First-principles data

When the homogeneous gas reaction in which TaH2Cl3 and BH3 swap ligands to yield TaH3Cl2 and BH2Cl is calculated with ωB97X-D3(BJ), the reaction entropy change ΔS at 298 K and a pressure of 1 bar is 21.9 J/(mol K) and the change in zero-point energy on reaction is -1.2 kJ/mol.
We ran DFT-r2SCAN on an O atom (bonded to 2 Ga and 1 Zn; 2.42 Å from the defect) at interstitial H (charge -1; as H on metal; nearest metals Ga at 1.6 Å, Ga at 2.0 Å, Ga at 2.9 Å, In at 3.0 Å and Zn at 3.3 Å) in non-crystalline In–Ga–Zn oxide with [In]:[Ga]:[Zn] = 1:3:6 (remark: such values missed their lab check; a learned potential made the glass; usually not the lowest form at this charge) and found that its C_Q(¹⁷O) is 5.68 MHz and its quadrupolar asymmetry parameter ηQ is 0.30.
When Re_{Zn} in orthorhombic ordered Mg0.5Zn0.5O (Pmc21) (alloy with an ordered atomic arrangement) is calculated with r²SCAN with HSE06 band edges (remark: an unsure finite-size correction), the zero-phonon line (ZPL) for hole capture at q = +2 is 2.09 eV, the reorganisation energy λ for hole capture by a centre of charge +2 is 0.92 eV, the average phonon energy for hole capture in charge state +2 is 69 meV, the lower bound on the Huang–Rhys factor S for hole capture in charge state +2 is 13.3, the classical hole capture barrier from the configuration coordinate diagram (initial charge +2) is 0.37 eV and the PL band width W(300 K) for hole capture by the +2 state is 0.64 eV.
When a W_{Hf}-Y_{Hf} pair in ordered Hf0.5Zr0.5O2 (Pc) (polar orthorhombic phase, Hf and Zr in alternate (001) planes, charge 0, spin 1/2, about C1 symmetry, nucleus: Zr with 7 O at 2.03 to 2.27 Å, 3.49 Å from the atom with the most spin) is calculated with r²SCAN on HSE06 geometries (remark: hardly checked against measurements for such a metal; the isotropic part is numerically unsure by about 3 MHz; the isotropic part lacks core polarization; in a test radical the isotropic part was over 25% off the all-electron value), the ⁹¹Zr Fermi contact term A_iso is -7.48 MHz.
We ran PBEsol on HSE06 geometries on Al on In's site with added H (charge +1; 1.0 Å into the amorphous HfO2 from the interface; nearest its centre are Al at 1.6 Å, H at 1.6 Å and O at 1.6 Å) in a stack of non-crystalline HfO2 layer over a non-crystalline In2O3 underlayer (remark: atoms' shifts narrowly missed their lab check; one small model of the interface) and found that its initial-state In 3d binding energy shift due to the defect, for a single atom 2.6 Å from the defect centre is 0.29 eV, its initial-state Hf 4f binding energy shift due to the defect, for a single atom 2.9 Å from the defect centre is 0.15 eV, its initial-state O 1s binding energy shift due to the defect, for a single atom 3.0 Å from the defect centre is -0.04 eV, its initial-state Hf 4f binding energy shift due to the defect, for a single atom 3.0 Å from the defect centre is -0.17 eV, its initial-state O 1s binding energy shift due to the defect, for a single atom 3.3 Å from the defect centre is -0.25 eV and its initial-state O 1s binding energy shift due to the defect, for a single atom 3.4 Å from the defect centre is 0.03 eV.
When a Si atom (bonded to 3 O at 1.66 to 1.69 Å and 1 Hf at 2.75 Å; 1.5 Å from the defect's centre; 0.9 Å into the amorphous SiO2 from the SiO2/HfO2 interface nearest the channel's upper face) at an O vacancy (charge 0; 0.5 Å into the amorphous SiO2 from the SiO2/HfO2 interface nearest the channel's upper face) in a stack of HfO2/SiO2 on a (001)-oriented silicon substrate is calculated with r²SCAN ΔSCF on HSE06 geometries (remark: atoms' shifts narrowly missed their lab check; one small model of the interface; the frozen core made Si's shifts 12% too large in test molecules), the ΔBE (Si 2p, same atom, with defect minus without) is -1.92 eV.
When the reaction MoO2F2* + Al* → MoO2F* + AlF* on Mo(110) precovered with 14.3 Al per nm² (1.12 nm² cell) is calculated with RPBE//rev-vdW-DF2 (remark: an adsorbed state may be short-lived; it may split as it lands; the path may rise further; only an estimate, as no saddle converged; further bonds break past the saddle), the activation energy relative to the separately adsorbed reactants is 0.47 eV.
When C at the Σ5 (310)[001] symmetric tilt grain boundary in bcc W (interstitial, 1.26 solute atoms per nm²) is calculated with LAK + Landauer transport (remark: the same calculation in r2SCAN missed its lab check on pure metals' clean boundaries; may not be converged), the solute-induced increase in specific grain boundary resistance is 0.010 fΩ m², the Sharvin-corrected specific resistance is 1.29 fΩ m², the mean probability of electron backscattering at the interface is 49.7 % and the Landauer–Büttiker conductance per unit area is 0.3850 ×10¹⁵ S/m².
We ran r²SCAN on r²SCAN+rVV10 geometries on a surface Rh atom (bonded to 9 Rh, and to N of the adsorbate; 0.1 Å above the adsorbate-free surface's top heavy atom; one of 2 alike) beside the adsorbed product of the step NH2* → NH* + H* (earlier: NH2 is adsorbed alone) on clean (111) surface of rhodium (surface concentration Γ = 1.01 nm⁻²) (remark: the product may have lower forms) and found that its Bader atomic charge q(Rh) in the electronic ground state is 0.14 e and its QTAIM charge of Rh in the presence of the core hole, including the hole's charge is 0.01 e.
When an Al_{Zn}-Vac_{Zn} pair in zinc-blende ZnS (F-43m) (charge -1, Cs symmetry, local vibrational mode: the 5th highest of 5 found about its light atoms, mostly of atoms other than the defect's Al, in a phonon gap) is calculated with DFT-r2SCAN (remark: the defect has a further local mode, which wasn't calculated), the kinetic energy distribution (KED) fraction for the more strongly contributing of 2 S atoms located 2.29 Å from the defect Al is 0.37, the KE(S)/KE(mode) for S at 2.29 Å from defect Al (lower ratio of 2 such atoms) is 0.34 and the fractional contribution to the kinetic energy of the mode from one sulfur atom located 2.30 Å from the defect aluminum is 0.06.
When the reaction Si-O + HCl → Si-Cl + H-O of one molecule with one Si-O bond in low-density a-SiO2 (attack on Si bonded to 4 O, cleaving one typical 1.63 Å bond to O that bridges 2 Si at 127°) is calculated with r²SCAN+rVV10 (remark: the glass is a bond-switching model), the zero-point contribution to the precursor-state energy (referenced to the gas-phase molecule and pristine glass) is 0.05 eV and the zero-point vibrational energy correction to the reaction energy (isolated molecule and bare glass as reactants) is 0.12 eV.
We ran DD-PBE0 on HSE06 geometries on an Al_{Hf}-Cu_{i} pair in monoclinic hafnium oxide (charge +1, spin 1/2, about C1 symmetry, nucleus: Cu with 5 O at 1.90 to 2.30 Å, 1 Al at 2.49 Å and 1 Hf at 2.69 Å, part of the defect and with the most spin) (remark: not checked against measurements) and found that its nuclear quadrupole coupling constant e²qQ/h of ⁶³Cu is 49.6 MHz.
When a Mg_{Si}-O_{i} pair in beta-silicon nitride (charge -1, spin 1/2, about Cs symmetry, nucleus: Si with 4 N at 1.72 to 1.75 Å, 2.76 Å from the atom with the most spin) is calculated with PBEsol on HSE06 geometries (remark: the isotropic part lacks core polarization), the isotropic ²⁹Si hyperfine parameter A_iso is 1.79 MHz and the ²⁹Si anisotropic HFCC A_aniso (A∥ = A_iso + 2A_aniso) is -0.49 MHz.
When vacancy-assisted chromium migration in cubic hafnium nitride (Fm-3m) (occupying the Hf lattice site, associated with a missing Hf atom) is calculated with DFT-r2SCAN (remark: not checked against measurements), the binding energy of the solute–vacancy pair (positive values mean binding) is 0.16 eV.
We ran LAK on r²SCAN geometries on an O atom (bonded to 2 In and 1 Ga; 3.10 Å from the defect) at an O vacancy holding one H (charge -1; as H on metal; the missing O was bonded to 3 In and 1 Zn; nearest metals Zn at 2.1 Å, In at 2.3 Å, In at 2.5 Å, In at 2.5 Å and In at 2.8 Å) in amorphous InGaZnO4 of low density (5.53 g/cm³) (remark: such values missed their lab check; a learned potential made the glass; it may ionize in a larger cell; metals trap two of the electrons, and in HSE06 such forms are almost never as stable as charge +1) and found that its C_Q(¹⁷O) is 4.76 MHz.
When cubic silicon carbide (F-43m) (isotropic in-plane tensile strain, (111) orientation, out-of-plane lattice spacing optimized) is calculated with HSE06 on r²SCAN geometries (remark: on a coarse k-mesh that may miss the band edges), the band-gap energy at the highest point of the r2SCAN stress–strain curve is 1.61 eV.
We ran RPBE//rev-vdW-DF2 on the reaction Si2H6* → 2 SiH3* on Ni/Si-terminated NiSi(111) precovered with 1.3 iPr-amd per nm² (1.54 nm² cell, iPr-amd: N,N'-diisopropylacetamidinate) (remark: any barrier to entering the layer is left out) and found that its Ea,app (from the gas-phase reactant) is 1.44 eV.
When a Ga_{As}-Si_{As} pair in cubic gallium arsenide (charge +1, spin 1, about Cs symmetry, nucleus: Ga with 3 As at 2.42 to 2.45 Å and 1 Ga at 2.55 Å, 2.55 Å from the atom with the most spin, mean of 2 alike) is calculated with r²SCAN on HSE06 geometries (remark: the ground state is unsure), the Voronoi atomic spin population ρ is 0.166 electrons.
We ran DFT-PBEsol on a single Mn adatom on a free monolayer of MoS2, with one top S in 16 missing (unreacted with the surface) (remark: the same calculation in r2SCAN+rVV10 missed its lab check) and found that its Eb = E_slab + E_atom − E_slab+atom is 3.83 eV.
We ran r²SCAN+rVV10 on the removal of one surface atom as SiO(g) on rearranged bare-surface C54-TiSi2(001) with 23.0 O atoms per nm² adsorbed (cell area 1.57 nm²) (remark: not checked against measurements; a rebuilt layer, which a real surface needn't reach; an upper bound) and found that its energy cost of removal at the easiest site found, with any ligands abstracted from the surface is 5.87 eV.
When Si on Al's site next to a vacancy of N in wurtzite AlN (P63mc) (charge +1, spin 1/2, about Cs symmetry, nucleus: N with 1 Si at 1.79 Å and 3 Al at 1.92 to 1.95 Å, 1.79 Å from the atom with the most spin, mean of 2 alike) is calculated with DFT-HSE06, the ¹⁴N principal hyperfine coupling constant (smallest in magnitude) is 11.7 MHz, the principal component of A(¹⁴N) with the second-largest magnitude is 11.9 MHz, the largest-magnitude principal component of the nitrogen-14 hyperfine interaction is 18.1 MHz and the core contribution to A_iso(¹⁴N) is -1.74 MHz.
We ran r²SCAN molecular dynamics on one impact of a neutral 50 eV Ar atom on initially bare Si(100), with buckled dimers (p(2×2)), after adding 13.5 F per nm² (incident along the normal, aimed at a point 0.1 Å from the middle of the widest gap between the top atoms, on a line that passes 1.44 Å from F 0.5 Å below the top and 0.89 Å from Si 3.5 Å below the top, slab at 0 K, depths below the host's highest atom, negative above it) (remark: one trajectory, not a mean) and found that its E_kin,slab(t = 515.3 fs) is 2.55 eV.
We ran r²SCAN+rVV10//rev-vdW-DF2 on Al(CH3)2I* dissociation to Al(CH3)2* + I* on the (110) face of Al-terminated D0₂₃ (ZrAl3-type) ZrAl3 (remark: this method puts whole depositions too far uphill) and found that its reaction energy with each species adsorbed separately is -0.24 eV.
When one impact of a neutral 25 eV Ar atom on initially bare TiN(100), after adding 8.4 Cl per nm² (normal incidence, impact parameter 1.36 Å to Cl (2.2 Å above the top) and 1.01 Å to N (0.3 Å below the top), slab at 0 K, at the instant of peak force on the projectile) is calculated with r²SCAN+rVV10 on r²SCAN geometries (remark: not checked against measurements; one trajectory, not a mean), the potential energy change ΔE_pot from the resting slab and far-off projectile is 12.49 eV.